First-principles data

[r²SCAN ΔSCF on r²SCAN+rVV10 geometries] clean Ir(111) surface, surface Ir atom (bonded to 9 Ir, and to Cl of the adsorbate; 0.1 Å above the adsorbate-free surface's top heavy atom) beside intact adsorbed SiMe2Cl2, surface coverage 0.98 nm⁻² (remark: its lab check passed, but had no case like this; at best metastable, as a reacted form is lower): Ir 4f7/2 core-level binding energy relative to E_F (calibrated against one experimental peak) = 60.49 eV, Ir 4f7/2 relative binding energy (substrate line set to zero) = -0.32 eV, Ir 4f7/2 core-level shift excluding final-state screening, relative to the same line of the substrate = -0.32 eV, relaxation contribution to the Ir 4f7/2 chemical shift with respect to the substrate peak = 0.00 eV